Computed values

HSE06 ΔSCF on r2SCAN geometries predicts that the nearest metal to an H on metal at interstitial H (charge -1) in amorphous ternary oxide containing indium and zinc in a mole ratio of 5 to 1 (remark: not checked against measurements; a learned potential made the glass; without the cell's charged background, about 0.2 eV higher per unit of positive charge; some sites aren't minima in HSE06; some sites include a lasting rearrangement of the glass; most sites probably have a lower form) has a core-level In 3d binding-energy shift (relative to its element's mean in the defect-free film, mean over 25 sites where that is In) of -0.11 eV, a core-level In 3d binding-energy shift (relative to its element's mean in the defect-free film, lowest of 25 sites where that is In) of -0.80 eV, a core-level In 3d binding-energy shift (relative to its element's mean in the defect-free film, highest of 25 sites where that is In) of 0.32 eV, a core-level In 3d binding-energy shift (relative to its element's mean in the defect-free film, mean over the 6 sites where it's bonded to 4 O and 1 H) of -0.12 eV and a core-level In 3d binding-energy shift (relative to its element's mean in the defect-free film, mean over the 18 sites where it's bonded to 5 O and 1 H) of -0.11 eV.
HSE06 ΔSCF on r2SCAN geometries gives a metal with a share of the trapped electrons at an O vacancy (charge 0) in amorphous 10:1:1 indium-gallium-zinc oxide (remark: not checked against measurements; a learned potential made the glass; some sites may ionize in a larger cell; some sites include a lasting rearrangement of the glass) a core-level In 3d binding-energy shift (relative to its element's mean in the defect-free film, mean over 42 sites where that is In) of -0.32 eV, a core-level In 3d binding-energy shift (relative to its element's mean in the defect-free film, lowest of 42 sites where that is In) of -0.92 eV, a core-level In 3d binding-energy shift (relative to its element's mean in the defect-free film, highest of 42 sites where that is In) of 0.26 eV, a scatter (1σ) of the core-level In 3d binding-energy shift (over 42 sites where that is In) of 0.27 eV, a core-level In 3d binding-energy shift (relative to its element's mean in the defect-free film, mean over the 7 sites where it's bonded to 3 O) of -0.14 eV and a core-level In 3d binding-energy shift (relative to its element's mean in the defect-free film, mean over the 24 sites where it's bonded to 4 O) of -0.37 eV.
HSE06 ΔSCF on r2SCAN geometries gives an In atom (neighbours O at 2.08, 2.15, 2.16, 2.22 and 2.44 Å; H at 1.82 Å; nearest metal Ga at 3.03 Å; 1.82 Å from the defect) at an O vacancy holding one H (charge -1; as H on metal; the missing O was bonded to 3 In and 1 Ga; nearest metals In at 1.6 Å, Ga at 1.7 Å, In at 2.4 Å, In at 2.4 Å and Ga at 3.6 Å) in amorphous ternary oxide containing indium and gallium in a mole ratio of 1 to 1 (remark: not checked against measurements; a learned potential made the glass; metals trap two of the electrons, and in HSE06 such forms are almost never as stable as charge +1; without the cell's charged background, about 0.2 eV higher per unit of positive charge) a core-level In 3d binding-energy shift (relative to its element's mean in the defect-free film) of -0.03 eV.
r2SCAN ΔSCF predicts that an In atom (neighbours O at 2.11, 2.12, 2.17, 2.27 and 2.30 Å; H at 1.98 Å; nearest metal In at 3.18 Å; 1.97 Å from the defect) at an O vacancy holding one H (charge +1; as H on metal; the missing O was bonded to 3 In; nearest metals In at 2.0 Å, In at 2.1 Å, In at 2.4 Å, Ga at 3.1 Å and Zn at 3.3 Å) in amorphous In-Ga-Zn oxide (In:Ga:Zn = 2:3:1) (remark: not checked against measurements; a learned potential made the glass; without the cell's charged background, about 0.2 eV higher per unit of positive charge) has a core-level In 3d binding-energy shift (relative to its element's mean in the defect-free film) of 0.01 eV.
r2SCAN ΔSCF predicts that an In atom (with a share of the trapped electrons; neighbours O at 2.16, 2.18, 2.21, 2.32 and 2.43 Å; nearest metal In at 2.83 Å; 2.75 Å from the defect) at interstitial H (charge -1; as a hydroxyl; nearest metals In at 2.5 Å, In at 2.6 Å, In at 2.8 Å, In at 2.8 Å and In at 3.0 Å) in glassy In2O3 (remark: not checked against measurements; a learned potential made the glass; it may ionize in a larger cell; metals trap two of the electrons, and in HSE06 such forms are almost never as stable as charge +1; includes a lasting rearrangement of the glass; without the cell's charged background, about 0.2 eV higher per unit of positive charge) has a core-level In 3d binding-energy shift (relative to its element's mean in the defect-free film) of -0.08 eV.
LAK ΔSCF on r2SCAN geometries predicts that an In atom (with a share of the trapped electrons; neighbours O at 2.15, 2.24 and 2.32 Å; nearest metal Ga at 2.67 Å; 4.01 Å from the defect) at interstitial H (charge -1; as a hydroxyl; nearest metals Ga at 2.4 Å, In at 2.7 Å, Ga at 2.8 Å, Ga at 3.0 Å and Ga at 3.0 Å) in amorphous 3:2:1 indium-gallium-zinc oxide (remark: not checked against measurements; a learned potential made the glass; metals trap two of the electrons, and in HSE06 such forms are almost never as stable as charge +1; without the cell's charged background, about 0.2 eV higher per unit of positive charge) has a core-level In 3d binding-energy shift (relative to its element's mean in the defect-free film) of -0.31 eV.
HSE06 ΔSCF on r2SCAN geometries predicts that an In atom (with a share of the trapped electrons; neighbours O at 2.16, 2.21 and 2.30 Å; nearest metal Ga at 2.99 Å; 3.71 Å from the defect) at interstitial H (charge -1; as a hydroxyl; nearest metals Ga at 2.4 Å, Ga at 2.7 Å, In at 2.8 Å, In at 3.0 Å and Ga at 3.1 Å) in amorphous 1:4:1 indium-gallium-zinc oxide (remark: not checked against measurements; a learned potential made the glass; metals trap two of the electrons, and in HSE06 such forms are almost never as stable as charge +1; without the cell's charged background, about 0.2 eV higher per unit of positive charge) has a core-level In 3d binding-energy shift (relative to its element's mean in the defect-free film) of -0.90 eV.
HSE06 ΔSCF on r2SCAN geometries gives an In atom (neighbours O at 2.11, 2.14, 2.27, 2.28 and 2.37 Å; H at 1.84 Å; nearest metal Ga at 3.30 Å; 1.84 Å from the defect) at interstitial H (charge -1; as H on metal; nearest metals In at 1.8 Å, In at 2.1 Å, In at 2.8 Å, In at 2.9 Å and In at 3.5 Å) in amorphous ternary oxide containing indium and gallium in a mole ratio of 3 to 1 (remark: not checked against measurements; a learned potential made the glass; usually not the lowest form at this charge; without the cell's charged background, about 0.2 eV higher per unit of positive charge) a core-level In 3d binding-energy shift (relative to its element's mean in the defect-free film) of -0.03 eV.
r2SCAN ΔSCF predicts that an In atom (with a share of the trapped electrons; neighbours O at 2.13, 2.13 and 2.33 Å; H at 2.24 Å; nearest metal In at 2.73 Å; 1.71 Å from the defect) at an O vacancy holding one H (charge -1; as H on metal; the missing O was bonded to 3 In; nearest metals In at 1.7 Å, In at 2.3 Å, In at 2.5 Å, In at 3.0 Å and In at 3.0 Å) in amorphous ternary oxide containing indium and zinc in a mole ratio of 2 to 1 (remark: not checked against measurements; a learned potential made the glass; the structure isn't a minimum in HSE06; it may ionize in a larger cell; metals trap two of the electrons, and in HSE06 such forms are almost never as stable as charge +1; without the cell's charged background, about 0.2 eV higher per unit of positive charge) has a core-level In 3d binding-energy shift (relative to its element's mean in the defect-free film) of -0.09 eV.
r2SCAN ΔSCF predicts that an In atom (neighbours O at 2.06, 2.12, 2.18, 2.31 and 2.63 Å; H at 1.76 Å; nearest metal Ga at 3.12 Å; 1.76 Å from the defect) at an O vacancy with two H 2.2 and 4.7 Å away (charge +2; as one H on metal and a hydroxyl; the missing O was bonded to 2 In, 1 Ga and 1 Zn; the metals nearest to the vacant site are Zn at 2.0 Å, Ga at 2.1 Å, In at 2.5 Å, In at 2.9 Å and Ga at 3.2 Å) in amorphous 1:2:1 indium-gallium-zinc oxide (remark: not checked against measurements; a learned potential made the glass; without the cell's charged background, about 0.2 eV higher per unit of positive charge) has a core-level In 3d binding-energy shift (relative to its element's mean in the defect-free film) of 0.09 eV.
HSE06 ΔSCF on r2SCAN geometries gives an In atom (neighbours O at 2.09, 2.18, 2.27, 2.28 and 2.38 Å; H at 1.79 Å; nearest metal Zn at 2.95 Å; 1.79 Å from the defect) at an O vacancy with one H 3.0 Å away (charge -1; as H on metal; the missing O was bonded to 1 Ga and 2 Zn; the metals nearest to the vacant site are Ga at 1.6 Å, Zn at 1.7 Å, Zn at 2.0 Å, Zn at 3.0 Å and Zn at 3.2 Å) in amorphous 5:1:3 indium-gallium-zinc oxide (remark: not checked against measurements; a learned potential made the glass; it may ionize in a larger cell; metals trap two of the electrons, and in HSE06 such forms are almost never as stable as charge +1; without the cell's charged background, about 0.2 eV higher per unit of positive charge) a core-level In 3d binding-energy shift (relative to its element's mean in the defect-free film) of -0.48 eV.
LAK ΔSCF on r2SCAN geometries gives an In atom (with a share of the trapped electrons; neighbours O at 2.12, 2.23, 2.33, 2.47 and 2.53 Å; nearest metal In at 3.02 Å; 4.18 Å from the defect) at interstitial H (charge -1; as a hydroxyl; nearest metals Zn at 2.4 Å, Zn at 2.5 Å, Ga at 2.9 Å, Ga at 3.2 Å and In at 3.3 Å) in amorphous 3:1:2 indium-gallium-zinc oxide (remark: not checked against measurements; a learned potential made the glass; it may ionize in a larger cell; metals trap two of the electrons, and in HSE06 such forms are almost never as stable as charge +1; includes a lasting rearrangement of the glass; without the cell's charged background, about 0.2 eV higher per unit of positive charge) a core-level In 3d binding-energy shift (relative to its element's mean in the defect-free film) of -0.76 eV.
HSE06 ΔSCF predicts that an In atom (bonded to 4 O at 2.02 to 2.34 Å and 1 N at 2.17 Å; bonded to the added N; 2.2 Å into the amorphous In2O3 from the interface) at an O vacancy with 2 N in place of 2 O beside it (charge +3; spin moment 1 μB; 1.0 Å into the amorphous In2O3 from the interface) in a stack of amorphous HfO2 on amorphous In2O3 (remark: atoms' shifts narrowly missed their lab check; one small model of the interface; the mean of any spin-split line; includes a wider rearrangement of the stack; an unsure alignment; atoms move off their sites; the defect has rebonded away from its first site) has a core-level In 3d binding-energy shift (relative to the same atom without the defect) of 0.43 eV.
r2SCAN ΔSCF gives an In atom (with a share of the trapped electrons; neighbours O at 2.16, 2.16, 2.21, 2.23 and 2.26 Å; nearest metal Ga at 2.93 Å; 3.87 Å from the defect) at interstitial H (charge -1; as a hydroxyl; nearest metals In at 2.4 Å, Ga at 2.5 Å, In at 2.5 Å, In at 2.6 Å and Zn at 2.7 Å) in amorphous 4:1:1 indium-gallium-zinc oxide (remark: not checked against measurements; a learned potential made the glass; it may ionize in a larger cell; metals trap two of the electrons, and in HSE06 such forms are almost never as stable as charge +1; includes a lasting rearrangement of the glass; without the cell's charged background, about 0.2 eV higher per unit of positive charge) a core-level In 3d binding-energy shift (relative to its element's mean in the defect-free film) of -0.60 eV.
LAK ΔSCF on r2SCAN geometries predicts that an In atom (with a share of the trapped electrons; neighbours O at 2.18, 2.22 and 2.24 Å; H at 2.45 Å; nearest metal Zn at 2.98 Å; 1.72 Å from the defect) at an O vacancy holding one H (charge -1; as H on metal; the missing O was bonded to 2 In and 1 Zn; nearest metals In at 1.7 Å, Zn at 1.8 Å, In at 2.6 Å, Zn at 2.8 Å and In at 3.0 Å) in amorphous In-Zn oxide (In:Zn = 1:5) (remark: not checked against measurements; a learned potential made the glass; it may ionize in a larger cell; metals trap two of the electrons, and in HSE06 such forms are almost never as stable as charge +1; without the cell's charged background, about 0.2 eV higher per unit of positive charge) has a core-level In 3d binding-energy shift (relative to its element's mean in the defect-free film) of -0.50 eV.
r2SCAN ΔSCF gives an In atom (with a share of the trapped electrons; neighbours O at 2.16, 2.28, 2.37 and 2.57 Å; nearest metal Zn at 2.99 Å; 2.62 Å from the defect) at interstitial H (charge -1; as a hydroxyl; nearest metals In at 2.4 Å, In at 2.6 Å, Zn at 2.6 Å, Zn at 2.8 Å and Ga at 2.9 Å) in InGaZnO4 (amorphous, quench rate = 270 K/ps) (remark: not checked against measurements; a learned potential made the glass; it may ionize in a larger cell; metals trap two of the electrons, and in HSE06 such forms are almost never as stable as charge +1; includes a lasting rearrangement of the glass; without the cell's charged background, about 0.2 eV higher per unit of positive charge) a core-level In 3d binding-energy shift (relative to its element's mean in the defect-free film) of -0.58 eV.
r2SCAN ΔSCF predicts that the nearest metal to an H on metal at an O vacancy holding one H (charge -1; with two electrons trapped on metals) in amorphous In-Ga-Zn oxide (In:Ga:Zn = 5:1:6) (remark: not checked against measurements; a learned potential made the glass; without the cell's charged background, about 0.2 eV higher per unit of positive charge; most sites may ionize in a larger cell; some sites include a lasting rearrangement of the glass; most sites are probably less stable than at charge +1) has a core-level In 3d binding-energy shift (relative to its element's mean in the defect-free film, mean over 8 sites where that is In) of -0.08 eV, a core-level In 3d binding-energy shift (relative to its element's mean in the defect-free film, lowest of 8 sites where that is In) of -0.48 eV and a core-level In 3d binding-energy shift (relative to its element's mean in the defect-free film, highest of 8 sites where that is In) of 0.24 eV.
HSE06 ΔSCF on r2SCAN geometries predicts that In on Ga's site next to interstitial H in β-Ga2O3 (C2/m) (charge +1, on the Ga site with 6 O at 1.94 to 2.07 Å, atom: In with 6 O at 2.06 to 2.26 Å, part of the defect) (remark: such values missed their lab check, which had only other elements) has a core-level In 3d binding-energy shift (relative to In on Ga's site at charge 0) of 0.74 eV.
HSE06 ΔSCF on r2SCAN geometries predicts that an In atom (with a share of the trapped electrons; neighbours O at 2.11, 2.22 and 2.27 Å; nearest metal Zn at 2.72 Å; 1.88 Å from the defect) at an O vacancy holding one H (charge -1; as H on metal; the missing O was bonded to 3 In and 1 Zn; nearest metals Zn at 1.8 Å, In at 1.9 Å, Zn at 2.0 Å, In at 2.8 Å and In at 3.7 Å) in amorphous ternary oxide containing indium and zinc in a mole ratio of 1 to 3 (remark: not checked against measurements; a learned potential made the glass; it may ionize in a larger cell; metals trap two of the electrons, and in HSE06 such forms are almost never as stable as charge +1; includes a lasting rearrangement of the glass; without the cell's charged background, about 0.2 eV higher per unit of positive charge) has a core-level In 3d binding-energy shift (relative to its element's mean in the defect-free film) of -0.05 eV.
HSE06 ΔSCF predicts that an In atom (bonded to 5 O at 2.01 to 2.19 Å; 2.0 Å from the defect's centre; 1.9 Å into the amorphous InGaZn4O7 from the interface) at an O vacancy with added 2 H (charge +4; 1.0 Å into the amorphous InGaZn4O7 from the interface) in a stack of amorphous HfO2 on amorphous InGaZn4O7 (remark: atoms' shifts narrowly missed their lab check; one small model of the interface; includes a wider rearrangement of the stack; the passivant doesn't stay bonded at the defect) has a core-level In 3d binding-energy shift (relative to the mean line inside the amorphous InGaZn4O7 without the defect) of 0.95 eV.
r2SCAN ΔSCF gives C on O's site next to In on Hf's site in monoclinic HfO2 (P21/c) (charge +3, on the O site with 3 Hf at 2.04 to 2.14 Å, atom: In with 4 O at 2.03 to 2.36 Å and 1 C at 2.15 Å, part of the defect) (remark: such values missed their lab check, which had only other elements) a core-level In 3d binding-energy shift (relative to In on Hf's site at charge -1) of 0.94 eV, an initial-state part of the In 3d shift (relative to In on Hf's site at charge -1) of 1.24 eV and a final-state (screening) part of the In 3d shift (relative to In on Hf's site at charge -1) of -0.30 eV.
HSE06 ΔSCF on r2SCAN geometries predicts that an In atom (neighbours O at 2.09, 2.17, 2.17, 2.17 and 2.39 Å; H at 1.92 Å; nearest metal Zn at 2.86 Å; 1.92 Å from the defect) at interstitial H (charge -1; as H on metal; nearest metals In at 1.9 Å, In at 2.0 Å, Zn at 2.8 Å, In at 2.9 Å and Zn at 3.1 Å) in amorphous ternary oxide containing indium and zinc in a mole ratio of 1 to 2 (remark: not checked against measurements; a learned potential made the glass; usually not the lowest form at this charge; without the cell's charged background, about 0.2 eV higher per unit of positive charge) has a core-level In 3d binding-energy shift (relative to its element's mean in the defect-free film) of -0.33 eV.
r2SCAN ΔSCF gives an In atom (neighbours O at 2.13, 2.19, 2.19, 2.22 and 2.23 Å; H at 1.97 Å; nearest metal Zn at 2.96 Å; 1.97 Å from the defect) at an O vacancy holding one H (charge +1; as H on metal; the missing O was bonded to 4 In; nearest metals In at 2.1 Å, In at 2.2 Å, In at 2.4 Å, In at 2.7 Å and Zn at 3.0 Å) in amorphous 2:1:3 indium-gallium-zinc oxide (remark: not checked against measurements; a learned potential made the glass; without the cell's charged background, about 0.2 eV higher per unit of positive charge) a core-level In 3d binding-energy shift (relative to its element's mean in the defect-free film) of -0.24 eV.
r2SCAN ΔSCF predicts that an In atom (with a share of the trapped electrons; neighbours O at 2.11, 2.13, 2.24 and 2.34 Å; nearest metal Ga at 2.64 Å; 2.55 Å from the defect) at interstitial H (charge -1; as a hydroxyl; nearest metals In at 2.5 Å, Ga at 2.6 Å, In at 2.6 Å, In at 2.7 Å and In at 3.3 Å) in amorphous ternary oxide containing indium and gallium in a mole ratio of 2 to 1 (remark: not checked against measurements; a learned potential made the glass; metals trap two of the electrons, and in HSE06 such forms are almost never as stable as charge +1; without the cell's charged background, about 0.2 eV higher per unit of positive charge) has a core-level In 3d binding-energy shift (relative to its element's mean in the defect-free film) of -0.44 eV.
HSE06 ΔSCF predicts that an In atom (bonded to 1 H at 2.05 Å and 5 O at 2.09 to 2.30 Å; bonded to the added H; 1.1 Å into the amorphous In3GaZn2O8 from the interface) at an O vacancy with added H (charge +1; 0.8 Å into the amorphous In3GaZn2O8 from the interface) in a stack of amorphous In3GaZn2O8 with an amorphous Al2O3 overlayer (remark: atoms' shifts narrowly missed their lab check; one small model of the interface) has a core-level In 3d binding-energy shift (relative to the mean line inside the amorphous In3GaZn2O8 without the defect) of 0.78 eV.